r²SCAN gives Ca2 O5 Pd2 (Pmc21) an energy of formation of -1.74 eV/atom.
r2SCAN+rVV10 predicts that PdC (palladium monocarbide) (P3) has an energy of formation of 0.07 eV/atom.
r2SCAN+rVV10 predicts that Ag2 Se5 Ta2 (P21/c) has an energy of formation of -0.65 eV/atom.
r²SCAN predicts that Mo1 N4 Zn4 (R-3m) has an energy of formation of 0.02 eV/atom.
r2SCAN+D4 predicts that 1T'''-molybdenum disulfide has an energy of formation of -0.80 eV/atom. Experimentally, MoS2 (molybdenite, P63/mmc) has a formation enthalpy of -271.8 kJ/mol, or -0.939 eV/atom (298.15 K).
r2SCAN+rVV10 gives Al1 N5 Zr3 (C2/m) an energy of formation of -1.79 eV/atom.
r2SCAN+rVV10 gives Ir1 Se5 W1 (P1) (spin-unpolarized) an energy of formation of -0.40 eV/atom.
r2SCAN+rVV10 predicts that Hf2 Pt1 S5 (C2/m) has an energy of formation of -1.45 eV/atom.
r2SCAN+rVV10 predicts that CoC (cobalt monocarbide) (P-3m1) has an energy of formation of 0.18 eV/atom.
GGA-PBEsol predicts that Ti2Zn3Si (Cmcm) has an energy of formation of -0.39 eV/atom.
r²SCAN predicts that Au2 Ta1 (I4/mmm) has an energy of formation of -0.09 eV/atom.
r2SCAN+rVV10 gives PtZrIrS5 (P-1) an energy of formation of -0.89 eV/atom.
r2SCAN+rVV10 predicts that Cu1 Ga1 S4 Zn2 (P2221) (spin-unpolarized) has an energy of formation of -0.84 eV/atom.
r2SCAN+rVV10 gives F3 Sn1 (P21/m) an energy of formation of -2.63 eV/atom.
r2SCAN+rVV10 gives SmAlSF4 (C2/m) an energy of formation of -3.63 eV/atom.
r²SCAN gives Fe1 In1 Mg3 N4 (Pna21) an energy of formation of -0.56 eV/atom.
r2SCAN+U predicts that NdCoO3 (neodymium cobaltite) (R-3c) (spin-unpolarized) has an energy of formation of -2.50 eV/atom.
r²SCAN gives AgSbS2 (silver antimony sulfide) (P21/c) an energy of formation of -0.24 eV/atom. Experimentally, AgSbS2 (phase not stated) has a formation enthalpy of -103 kJ/mol (298 K, EMF).
r²SCAN gives Co1 Ge1 La1 (P4/nmm) an energy of formation of -0.60 eV/atom.
HSE06 gives La1 Na3 O12 Os2 Si2 (P21) an energy of formation of -2.07 eV/atom.
r²SCAN predicts that Ir1 O6 V2 (P321) has an energy of formation of -2.03 eV/atom.
r²SCAN predicts that Au7 C1 Sn2 (P-1) has an energy of formation of -0.02 eV/atom.
r²SCAN predicts that W3In (Pm-3n) has an energy of formation of 0.39 eV/atom.
r²SCAN gives BaAl(BO3)F2 (BABF) (P-62c) an energy of formation of -3.45 eV/atom.
r²SCAN gives CaVC (P4/nmm) an energy of formation of -0.23 eV/atom.
r²SCAN gives C2 Ce1 Cs1 N4 (C2/c) an energy of formation of -0.83 eV/atom.
r²SCAN gives Fe2 Ir1 Ni2 (I4/mmm) an energy of formation of -0.10 eV/atom.
r²SCAN predicts that O7 Os3 Pt2 (Pnma) has an energy of formation of -0.79 eV/atom.
r²SCAN predicts that Ge2 Nb1 Ti3 (Pm) has an energy of formation of -0.66 eV/atom.
r²SCAN predicts that Co3 Fe3 Rh2 (Cm) has an energy of formation of -0.10 eV/atom.
r²SCAN gives Ir2MnSi (I4/mmm) an energy of formation of -0.54 eV/atom.
r²SCAN gives B3 Cs1 F12 Mg1 (R-3c) an energy of formation of -3.28 eV/atom.